Q: What does r2SCAN give for EuAlTeO$_6$ (P312)?
A: The site moments (Eu) is 5.97 μB.

Task: estimate the r2SCAN result for Ba$_2$Pd$_4$Ga$_3$Sn (P$\bar{4}$m2).
Answer: mean Bader basin volume (Ba) 25.1 Å³, mean Bader basin volume (Pd) 23.3 Å³, mean Bader basin volume (Ga) 17.9 Å³ and mean Bader basin volume (Sn) 23.1 Å³

Q: What does r2SCAN give for Mn3RhPt12 (P4/mmm)?
A: The nearest neighbours (Mn–Pt) is 2.76 Å, the nearest neighbours (Pt–Pt) is 2.76 Å and the nearest neighbours (Rh–Pt) is 2.76 Å.

Task: estimate the r2SCAN result for SrMg$_2$Rh (Cmcm).
Answer: width of hyperbolic range 0.00 eV and mean interband ε2 from 800 to 2500 nm 31

Q: What does r2SCAN give for Ca$_5$LaGa$_6$ (Cmmm)?
A: The width of hyperbolic range is 0.00 eV and the mean interband ε2 from 800 to 2500 nm is 28.

Q: What does r2SCAN+rVV10 give for Y$_6$Si$_2$Te$_3$S (C2/m)?
A: The field gradient Vzz (Si) is -0.19 ×10²¹ V/m², the field gradient's asymmetry (Si) is 1, the field gradient Vzz (S) is -0.86 ×10²¹ V/m², the field gradient's asymmetry (S) is 0.99, the quadrupole coupling size (S) is 1.44 MHz and the highest NQR line (S) is 0.826 MHz.

Q: What does r2SCAN+rVV10 give for KSe$_3$ (C2)?
A: The distance to the next valence band is 0.58 eV.

Q: What does r2SCAN give for K$_2$TaF$_6$ (P4$_2$/mnm)?
A: The cohesive energy with spin-orbit coupling is 4.83 eV/atom.

Task: estimate the r2SCAN+U+rVV10 result for Mn$_3$VBr$_8$ (R$\bar{3}$m).
Answer: energy above hull 0.0 meV/atom and density 4.45 g/cm³

Q: What does r2SCAN give for CoFe2Se4 (C2/m)?
A: The elastic constant (C44) is 43.4 GPa, the elastic constant (C55) is 19.6 GPa, the elastic constant (C66) is 14.5 GPa, the elastic constant (C15) is 8.2 GPa, the elastic constant (C25) is 15.1 GPa and the elastic constant (C35) is 23.2 GPa.

Q: What does r2SCAN give for RbGa3P6O20 (C2221)?
A: The hole mass (along a) is 5.1 m_e and the hole mass (along c) is 11 m_e.

Task: estimate the r2SCAN result for SrPd$_4$Si$_4$ (P4$_2$/nmc).
Answer: resistivity times mean free path along worst axis 23.1 ×10⁻¹⁶ Ω m²

Task: estimate the r2SCAN result for Ge$_2$SiO$_6$ (Ibam).
Answer: volume 15.0 Å³/atom

Task: estimate the r2SCAN+rVV10 result for the 119Sn Mössbauer spectrum of Sn$_4$S$_5$ (I4/m).
Answer: isomer shift against CaSnO3 or SnO2 (Sn) 3.15 mm/s, quadrupole splitting (Sn) -0.28 mm/s, field gradient Vzz (Sn) 3.18 ×10²¹ V/m² and field gradient's asymmetry (Sn) 0.62

Q: What does r2SCAN give for La$_6$Ni$_3$Cu (P2$_1$/m)?
A: The electrons per atom (filled shells, Cu 3d) is 9.7 and the band centre from the Fermi level (filled shells, Cu 3d) is -3.30 eV.

Q: What does r2SCAN+rVV10 give for Tl$_3$La$_2$ScTe$_6$ (C2/m)?
A: The formation energy is -1.22 eV/atom.